Calculations on the aqueous cleavage of the Ge-O bond of GeH(GeH3)2-OH (a cluster model of germanium) by H2O2 (keeping its O-O bond) (3 extra explicit H2O, [etchant] = 1 M, associative pathway) with ωB97M-V/SMD//B3LYP-D4 (remark: this method missed its lab check) yield a ΔE‡_elec(gas) contribution to ΔG‡ (25 °C) of 28.8 kJ mol⁻¹, a solvation part of ΔG_act (continuum model, T = 25 °C) of 15.9 kJ mol⁻¹, a zero-point correction to the Gibbs free energy barrier at 25 °C of -3.0 kJ mol⁻¹, a thermal enthalpy contribution to the Gibbs free energy of activation at 25 °C of -3.9 kJ mol⁻¹ and an entropic component of the activation free energy (−TΔS, 25 °C) of 61.8 kJ mol⁻¹.

With ωB97M-V/SMD//B3LYP-D4, we obtain for the aqueous cleavage of the Si-O bond of Si(OSi(OH)3)(OH)2-OSi(OH)3 (a cluster model of SiO2) by OH⁻ (3 extra explicit H2O, [etchant] = 1 M, associative pathway) (remark: this method missed its lab check) a ΔE‡_elec(gas) contribution to ΔG‡ (25 °C) of 17.9 kJ mol⁻¹, a solvation part of ΔG_act (continuum model, T = 25 °C) of 23.5 kJ mol⁻¹, a zero-point correction to the Gibbs free energy barrier at 25 °C of 4.8 kJ mol⁻¹, a thermal enthalpy contribution to the Gibbs free energy of activation at 25 °C of -3.7 kJ mol⁻¹ and an entropic component of the activation free energy (−TΔS, 25 °C) of 8.3 kJ mol⁻¹.